According to DFT-HSE06, CaLaGa4 in #216 has a formation energy of -0.53 eV/atom.

According to DFT-HSE06, Ta2NbWCo8 in #115 (remark: doubtful: it includes the strain energy of another functional's geometry) has a formation energy of 0.41 eV/atom.

At the mBEEF level, SrAl2SnO6 in #123 shows a formation energy of -2.48 eV/atom.

At the DFT-PBEsol level, PdCu4Sn in F-43m shows a formation energy of -0.09 eV/atom.

According to DFT-PBEsol, ZrTa3Al2 in #42 has a formation energy of -0.17 eV/atom.

According to BEEF-vdW, La4N2O3 in C2/m (remark: doubtful: it includes the strain energy of another functional's geometry) has a formation energy of -2.47 eV/atom.

According to HSE06+D3(BJ), AgSb2Br12 in #2 has a formation energy of -0.56 eV/atom.

According to PET-OMat-S (machine-learned potential), Co3AgRu3 in I4mm has a formation energy of 0.26 eV/atom.

At the DFT-r2SCAN level, MoZrW2C4 in #10 shows a formation energy of -0.17 eV/atom.

According to PET-OMat-S (machine-learned potential), RbAgCu2H4 in #216 has a formation energy of 0.20 eV/atom.

At the DFT-HSE06 level, Sn2Cd3SeTe4 in #107 (remark: doubtful: it includes the strain energy of another functional's geometry) shows a formation energy of -0.36 eV/atom.

According to TPSS, WMnFeGa in #215 (remark: doubtful: it includes the strain energy of another functional's geometry) has a formation energy of -0.11 eV/atom.

At the SOGGA11 level, Ba2Mg4CoPt in #6 (remark: doubtful: it includes the strain energy of another functional's geometry) shows a formation energy of -0.25 eV/atom.

According to WC, Ge2Te5 in #12 (remark: doubtful: it relaxed to a cell whose proportions differ from the given one's by over 8%) has a formation energy of 0.00 eV/atom.

According to vdW-DF2, CaMg3Hf4Co6 in Pm has a formation energy of -0.15 eV/atom.

According to DFT-HSE06, HgZn2SeTe2 in C222 has a formation energy of -0.40 eV/atom.

At the r2SCAN+D3(BJ) level, LaZnAl2Ge in #107 (remark: doubtful: it includes the strain energy of another functional's geometry) shows a formation energy of -0.51 eV/atom.

According to DFT (LDA), TiCo3Al2 in #123 has a formation energy of -0.62 eV/atom.

At the SCAN+rVV10 level, La2PdPtIn2N2 in #11 (remark: doubtful: it includes the strain energy of another functional's geometry) shows a formation energy of -0.93 eV/atom.

According to MACE-MPA-0 (machine-learned potential), SrPtIn6 in P4/mmm has a formation energy of -0.35 eV/atom.

At the DFT-HSE06 level, MnFe2Ni2Ir7 in Cmm2 (remark: doubtful) shows a formation energy of -0.10 eV/atom.

According to DFT-r2SCAN, Ir3WO8 in #71 has a formation energy of -1.26 eV/atom.

According to DFT-r2SCAN, La4Y4SnGe3O2 in #38 has a formation energy of -1.60 eV/atom.

At the DFT-HSE06 level, ZrC12 in #225 shows a formation energy of 2.37 eV/atom.